Formula, Space group, Functional, Shear modulus [GPa], Young's modulus [GPa]
Th3SnO7, P4/nmm, r2SCAN, 61, 149
Li₁₀Ca₂Te₃Se₄, No. 164, r²SCAN+rVV10, 26, 63
Fe₃Al₂CO₂, No. 164, r2SCAN, 51, 140
vanadium sulfide V₇S₈, No. 152, r2SCAN, 63, 155
magnesium hafnium nickel silicide Mg₃Hf₃Ni₁₅Si₇, No. 160, r2SCAN, 92, 233
Zn3AsTe2, Imm2, r²SCAN+rVV10, 16, 43
lithium iron chromium oxide Li₄Fe₃CrO₈, No. 51, r²SCAN+U, 85, 212
cesium lanthanum iridium oxide Cs₃LaIrO₆, No. 167, PBEsol, 22, 56
V14N15, P-6m2, r2SCAN, 244, 589
B₂S₂O₉, No. 5, r²SCAN+rVV10, 42, 94
NdZnAsO, R-3m, r2SCAN, 50, 128
CaH₄P₂O₈, No. 2, r2SCAN, 29, 73
ThFe₅ intermetallic, No. 191, r2SCAN, 59, 153
Ni₉Pt₄SiTe₂₅, No. 143, r2SCAN, 22, 56
(H₃O)PbFe₅(HSO₄)₆(SO₄)₆, No. 1, r²SCAN+U+rVV10, 19, 45
Cs₄NaSnWO₃F₉, No. 160, r2SCAN, 11, 29